Formula; System; Theory; Remark; Result
clean (110) facet of W; "reaction Mo(CO)6 → Mo(CO)6* (between the inhibitors) at a full inhibitor layer of bis(dimethylamino)dimethylsilane (bound by SiMe2(NMe2)2 → SiC4H12N* + C2H6N*; 1.3 per nm²), 1.48 nm² surface unit cell"; optB88-vdW//r2SCAN+rVV10; "not checked against measurements; the inhibitors move aside, over an unknown barrier; the top may be a constrained point on the way into the layer"; "transition-state energy (relative to the separated reactants) 0.04 eV; activation barrier (from the adsorbed state) 0.59 eV"
gas-phase reaction Al(C2H5)2(EtCp) → AlH(C2H5)(EtCp) + C2H4; -; CCSD(T)//PBE0-D3(BJ); the same calculation in ωB97M-V missed its lab check on main-group barriers; activation enthalpy at 298 K (one step) 164.6 kJ/mol